- splitting of chemisorbed AlBrI3 into adsorbed AlI3 and a bromine adatom on Al-terminated Al3Ta(110): harmonic transition-state theory on rev-vdW-DF2 (remark: this method missed its lab check on barriers) log10 of the reverse reaction rate per site in s⁻¹ at unit coverages and 300 °C 6.0
- reaction MoCl* → Mo* + Cl* on Si-terminated tetragonal MoSi2(112) precovered with 7.3 Si per nm², periodic surface cell of 1.24 square nanometres: harmonic transition-state theory on optB88-vdW//rev-vdW-DF2 (remark: the same calculation in rev-vdW-DF2 missed its lab check on clean surfaces' barriers; the surface itself rearranges; the layer rearranges into a lower form than its reference; the saddle has no imaginary mode on a rigid slab; the layer rearranges into a higher form than its reference, and a lower one may exist; the search may have missed a lower arrangement of the layer; the products may have a lower form, or attract) log10 of the reverse reaction rate per site in s⁻¹ at unit coverages and 300 °C 11.8
- surface dissociation step H2(ad) → 2 H(ad) on iridium(111) with a pre-existing iodine coverage of 6.8 atoms per nm², periodic surface cell of 1.03 square nanometres: harmonic transition-state theory on r²SCAN+rVV10//rev-vdW-DF2 (remark: the same calculation in rev-vdW-DF2 missed its lab check on clean surfaces' barriers; getting through the layer probably has a higher barrier; no saddle was found on the path) log10 of the reverse reaction rate per site in s⁻¹ at unit coverages and 300 °C 11.8, log₁₀ of the reaction probability per gas-surface collision at 300 °C, without blocking by the layer -1.9
- the reaction Nb(CO)2* → Nb(CO)* + CO* on Si-terminated NbSi2(10-12): harmonic transition-state theory on r²SCAN+rVV10//rev-vdW-DF2 (remark: the same calculation in rev-vdW-DF2 missed its lab check on barriers; the surface itself rearranges; the barrier may be too low, as DFT didn't follow the whole path) log10 of the reverse reaction rate per site in s⁻¹ at unit coverages and 300 °C 6.5
- Ni(111)-mediated cleavage SiH3OCH(CH2N(CH3)2)(CH3)_ads → dmap_ads + SiH3_ads, dmap: 1-dimethylamino-2-propoxide: harmonic transition-state theory on RPBE//rev-vdW-DF2 (remark: the path may rise further; it probably has a faster way to split; only an estimate, as no saddle converged; further bonds break past the saddle) log10 of the reverse reaction rate per site in s⁻¹ at unit coverages and 300 °C 8.7, log10 of the reactive uptake coefficient per gas-surface collision at T = 300 °C -8.1
- the reaction O3* → O2* + O* on Rh(111) precovered with 6.0 O per nm², 1.01 nm² cell: harmonic transition-state theory on r²SCAN+rVV10//rev-vdW-DF2 (remark: the same calculation in rev-vdW-DF2 missed its lab check on clean surfaces' barriers; the slab's lower magnetic state isn't used) log10 of the reverse reaction rate per site in s⁻¹ at unit coverages and 300 °C -7.1, log₁₀ of the reaction probability per gas-surface collision at 300 °C, without blocking by the layer 0.0
- CH2CO* → CH2* + CO* on Co(0001): harmonic transition-state theory on RPBE//rev-vdW-DF2 log10 of the reverse reaction rate per site in s⁻¹ at unit coverages and 300 °C 5.5, log10 of the reactive uptake coefficient per gas-surface collision at T = 300 °C -1.5
- Mo(110) surface reaction step MoOCl3(s) + AlH3(s) → AlH3Cl(s) + MoOCl2(s), with (s) denoting an adsorbed surface species: harmonic transition-state theory on rev-vdW-DF2 (remark: this method missed its lab check on barriers; a bond is so stretched that an adsorbate may be little more than its pieces; only an estimate, as no saddle converged; further bonds break past the saddle) log10 of the reverse reaction rate per site in s⁻¹ at unit coverages and 300 °C 6.1
- elementary step WO(C2H5)Cl3* + * → WO(C2H4)Cl3* + H* on W(110): harmonic transition-state theory on r²SCAN+rVV10//rev-vdW-DF2 (remark: the same calculation in rev-vdW-DF2 missed its lab check on barriers; a bond is so stretched that an adsorbate may be little more than its pieces) log10 of the reverse reaction rate per site in s⁻¹ at unit coverages and 300 °C -2.8
- the reaction AlH3(N(CH3)3)* → AlH2(N(CH3)3)* + H* on Al/Ir-terminated IrAl(110): harmonic transition-state theory on rev-vdW-DF2 (remark: this method missed its lab check on barriers; a bond is so stretched that an adsorbate may be little more than its pieces; it probably has a faster way to split) log10 of the reverse reaction rate per site in s⁻¹ at unit coverages and 300 °C 10.3
- reaction TiBr2* + H* → TiBr* + HBr* on Al-terminated γ-TiAl(110): harmonic transition-state theory on RPBE//rev-vdW-DF2 log10 of the reverse reaction rate per site in s⁻¹ at unit coverages and 300 °C 11.3
- elementary step Al(C2H5)3* + CoCl2* → Al(C2H5)3Cl* + CoCl* on Al/Co-terminated CoAl(110): harmonic transition-state theory on optB88-vdW//rev-vdW-DF2 (remark: the same calculation in rev-vdW-DF2 missed its lab check on barriers; the program warned about an electronic state; only an estimate, as no saddle converged) log10 of the reverse reaction rate per site in s⁻¹ at unit coverages and 300 °C 13.1